Q: What does r2SCAN+rVV10 give for the reaction Si-F + H2O → Si-OH + HF of one molecule with one Si-F bond in amorphous Si36F8O68 representing fluorosilicate glass (SiOF) with 7 at.% F (at one 1.58 Å bond picked as typical, with the attacked Si bonded to F at 1.58, O at 1.60, O at 1.62 and O at 1.62 Å, and the leaving F to 1 Si, in the product) (remark: the glass is a bond-switching model)?
A: The Si–O_mol distance at the attacked Si is 1.61 angstrom.

Q: What does PBEsol at r2SCAN's lattice give for interstitial N in wurtzite ZnO [P63mc] (charge 0, Cs symmetry, local vibrational mode: the highest of 3, mainly a stretch of O-N) (remark: its lab check passed, but had no case like this)?
A: The harmonic vibrational frequency is 1106 cm^-1.

Q: What does r²SCAN give for w-Al0.67Sc0.33N:(Be,O) with Be substituting 4.17% of cations and O substituting 4.17% of anions (zero stress, single Al30Sc16Be2N46O2 SQS, monodomain state) (remark: the same calculation in r2SCAN+rVV10 missed its lab check)?
A: The d33 is 21.0 pm/V, the d31 is -7.5 pm/V, the d15 is -2.1 pm/V and the effective d33,f of a film clamped by its substrate, along c is 12.03 pm/V.

Task: estimate the r²SCAN result for Ta diffusing by the vacancy mechanism in AlNi [#221] (occupying the Ni lattice site, associated with a missing Ni atom) (remark: not checked against measurements).
Answer: vacancy–solute binding energy, positive for attraction 0.18 eV

Task: estimate the HSE06 ΔSCF on r2SCAN+rVV10 geometries result for a surface O atom (bonded to Si, and to Zr of the adsorbate; 0.3 Å below the adsorbate-free surface's top heavy atom) beside the adsorbed product of the step O-Zr(C5H5)(NMe2)2* + H → O-Zr(C5H5)(NMe2)* + HNMe2 (earlier: ZrCp(NMe2)3 binds at O-H and loses NMe2 as HNMe2) on silanol-terminated SiO2 (α-cristobalite, (101) face) with 4.9 single ≡Si–OH sites per nm² (0.61 nm⁻² coverage) (remark: its lab check passed, but had no case like this; the product may have lower forms).
Answer: O 1s binding energy (referenced to the vacuum level of the adsorbate-free surface, calibrated to one measured line) 536.23 eV and EB(O 1s) − EB(substrate O 1s) -1.72 eV

Q: What does B2GP-PLYP-D3(BJ)//ωB97X-D3(BJ) give for the gas-phase dissociative electron attachment e⁻ + IrCp(CO)(py) → Ir(CO)(py)⁻ + Cp (py: pyridine) (remark: not checked against measurements; a ground state's spin is unsure)?
A: The thermochemical reaction threshold ΔE(0 K) is 2.54 eV.

Q: What does CCSD(T)//ωB97X-D3(BJ) give for the gas-phase dissociative ionization e⁻ + AlH(nPr) → Al(nPr) + H⁺ + 2 e⁻ (remark: not checked against measurements)?
A: The thermochemical reaction threshold ΔE(0 K) is 15.58 eV.

Q: What does r2SCAN+rVV10//rev-vdW-DF2 give for the decomposition of surface-bound CO2 to surface-bound CO and O on Mo(110) with 5.3 coadsorbed C atoms per nm² (lateral cell area: 1.12 nm²) (remark: the same calculation in rev-vdW-DF2 missed its lab check on clean surfaces' barriers; the layer has a lower arrangement that the search missed; the surface itself rearranges; any barrier to entering the layer is left out)?
A: The transition-state energy referenced to the vapor-phase reactant is -1.75 eV.

Q: What does r2SCAN + Boltzmann transport with a constant relaxation time give for Cu2LaGe2 [#139] (r2SCAN-relaxed structure) (remark: this method missed its lab check on Hall coefficients for a constant mean free path)?
A: The ordinary Hall effect (OHE) coefficient in a weak a-axis magnetic field at 295 K (negative for electrons) is 3.08 ×10⁻¹⁰ m³/C, the ordinary part of the weak-field Hall coefficient at 295 K for H//c (RH < 0 if electron-like) is 0.401 ×10⁻¹⁰ m³/C and the direction-averaged initial slope dρ_H/dB of the ordinary Hall resistivity at 295 K (negative if electron-like) is 2.19 ×10⁻¹⁰ m³/C.

Task: estimate the DFT-LDA result for o-Hf0.5Zr0.5O2 (Pca2₁, polar) with 1.56% of O sites vacant and uncompensated (uniform switching through the tetragonal structure, (001) film, ε_biax = -2%, one quasirandom Hf16Zr16O63 cell) (remark: the same calculation in r2SCAN+rVV10 missed its lab check; real films switch at far lower fields).
Answer: ideal coercive field from the steepest point of the switching energy profile, forward 14.3 MV/cm and theoretical intrinsic coercivity from the steepest slope of the polarization-reversal path, backward 14.2 MV/cm

Task: estimate the PBEsol + dilute-defect thermodynamics result for AlIr [#221] (0.2 at% Ir above stoichiometry) (remark: the same calculation in r2SCAN missed its lab check on diffusion in compounds; pairs of vacancies form at almost no cost in this crystal).
Answer: effective activation energy for Al vacancy-mediated diffusion at 300 °C (formation + migration) 2.44 eV, effective activation energy for Ir vacancy-mediated diffusion at 300 °C (formation + migration) 4.77 eV, effective activation energy for diffusion via the Al antisite-vacancy pair at 300 °C (formation + migration) 7.08 eV, effective activation energy for diffusion via the Ir antisite-vacancy pair at 300 °C (formation + migration) 4.40 eV and Ea = E_f + Em for diffusion by the Ir interstitial mechanism at 300 °C, effective value 8.17 eV

Q: What does B2GP-PLYP-D3(BJ)//ωB97X-D3(BJ) give for the gas-phase ion-pair formation e⁻ + Ti(OiPr)3 → Ti(OiPr)2⁺ + OiPr⁻ + e⁻ (remark: not checked against measurements)?
A: The thermochemical reaction threshold ΔE(0 K) is 9.11 eV.

Task: estimate the optB88-vdW//rev-vdW-DF2 result for CCHCHC(C)CC on the (211) surface of iridium (remark: the same calculation in rev-vdW-DF2 missed its lab check).
Answer: formation energy with CH4(g) and H2(g) as reference states 8.08 eV

Task: estimate the optB88-vdW//rev-vdW-DF2 result for the reaction cyclo[C(CH(CH3)2)CH(O)CHC(CH2)CHCH]* + O* → cyclo[C(C(CH3)2)CH(O)CHC(CH2)CHCH]* + OH* on Ru(0001) (remark: not checked against measurements).
Answer: reaction energy with each species adsorbed separately 0.76 eV

Q: What does RPBE give for grain boundary diffusion of P along the Σ5 (210)[001] symmetric tilt grain boundary in fcc Cu (remark: the same calculation in r2SCAN missed its lab check)?
A: The activation energy for migration of the P–vacancy pair on Cu sites along [001] is 0.72 eV, the activation energy for migration of the P–vacancy pair on Cu sites along [1-20] is 0.96 eV, the diffusion barrier of the P interstitial or interstitialcy along [001] is 0.67 eV and the diffusion barrier of the P interstitial or interstitialcy along [1-20] is 1.09 eV.

Task: estimate the RPBE//rev-vdW-DF2 result for Ti(C2H5)Br3 adsorbed on Al-terminated γ-TiAl(110) (remark: the same calculation in rev-vdW-DF2 missed its lab check).
Answer: formation energy referenced to solid Ti and gas-phase HBr, CH4 and H2 -2.92 eV

Q: What does PBE0-D3(BJ)//ωB97X-D3(BJ) give for gas-phase dissociative attachment (e + Ta(SiH3)Cl4 → SiH3⁻ + TaCl4) (remark: not checked against measurements)?
A: The thermochemical reaction threshold ΔE(0 K) is 0.58 eV.

Task: estimate the rev-vdW-DF2 with spin-orbit coupling result for monolayer SnSe2 on a polar monolayer of α-In2Se3-type In2S3 (1×1 on 1×1 cells, the polar layer strained to fit, the polar layer's dipole away from SnSe2, which lies on its sixfold side) (remark: not checked against measurements).
Answer: valence-band maximum (VBM) energy of SnSe2 aligned to the vacuum beneath the polar layer -4.758 eV, conduction band offset ΔEc (SnSe2 minus polar layer) 0.427 eV and conduction band minimum of SnSe2 relative to the vacuum level below the polar layer -4.075 eV

Q: What does DFT-LDA give for perovskite-type SrHfO3 (epitaxial (001) film, -1% in-plane biaxial strain, P21/m symmetry, axes apc ≤ bpc) (remark: the same calculation in PBEsol on the r2SCAN+rVV10 structure missed its lab check)?
A: The aa component of the electronic dielectric tensor is 4.47, the high-frequency dielectric constant along b is 4.44 and the optical permittivity ε∞ along c is 4.49.

Task: estimate the r²SCAN result for an O atom (bonded to 4 Ga at 1.86 to 2.17 Å) in amorphous InGaO_x (In/Ga = 1/5) (defect-free quenched configuration #1) (remark: such values missed their lab check; a learned potential made the glass).
Answer: ¹⁷O quadrupolar coupling constant C_Q -2.93 MHz and asymmetry ηQ of the quadrupole coupling tensor 0.85

Task: estimate the HSE06-D3(BJ)//r2SCAN+rVV10 result for the reaction O-H* + Ru(EtCp)2 → O-Ru(EtCp)* + EtCpH (Ru(EtCp)2 = bis(ethylcyclopentadienyl)ruthenium) at a full inhibitor layer of ethanol (bound by EtOH + OH* → C2H5O* + H2O; 4.1 per nm²), less one molecule per cell, on amorphous TiO2 with 4.1 OH per nm² (1.46 nm² cell) (remark: not checked against measurements; one patch of a glass that a learned potential made).
Answer: energy of the adsorbed products relative to the separated reactants 0.71 eV

Q: What does HSE give for Cu on Ga's site in β-Ga2O3 [C2/m] (charge 0, spin 1, on the Ga site with 6 O at a mean 2.00 Å, about Cs symmetry, nucleus: O with 3 Ga at 1.87 to 2.08 Å and 1 Cu at 1.98 Å, 1.98 Å from the atom with the most spin)?
A: The isotropic part of the ¹⁷O hyperfine tensor is -26.3 MHz, the ¹⁷O axial hyperfine parameter b with A∥ = a + 2b is -13.1 MHz, the spin-up minus spin-down electron count in the atom's Voronoi cell is 0.145 electrons, the s contribution to the site's PAW-sphere spin magnetisation is 0.007 electrons and the l = 1 component of the spin population in the atom's PAW sphere is 0.126 electrons.

Q: What does rev-vdW-DF2 on r2SCAN+rVV10 geometries give for the reaction B-O + NH3 → B-NH2 + H-O of one molecule with one B-O bond in amorphous Si30B8O72 (borosilicate glass, 4 B : 15 Si) (attack on B in one BO3 unit, breaking a representative 1.36 Å bond to the O that bridges 1 B and 1 Si at 143°) (remark: the same calculation in r2SCAN+rVV10 missed its lab check on reaction energies; the glass is a bond-switching model)?
A: The overall reaction energy from the free gas molecule and guest-free glass to the product (negative if downhill) is 0.24 eV.

Q: What does B2GP-PLYP-D3(BJ)//ωB97X-D3(BJ) give for gaseous Ni(MeCp)⁻ (triplet, anion of: (methylcyclopentadienyl)nickel) (remark: the singlet is spin-contaminated, so the true gap is probably about twice this; a ground state's spin is unsure)?
A: The S–T gap E_singlet − E_triplet (without ZPVE) is 0.12 eV.